DFT results

At the HSE06 level, rhombohedral Co3Ga3O8 [#166] (temperature: 300) shows a relative weight of the four-phonon channel in the scattering of phonons that carry heat, from HSE06-based Boltzmann transport at room temperature of 3.1 % and a κ-weighted median phonon MFP (HSE06, BTE, 300 K) of 192.3 nm.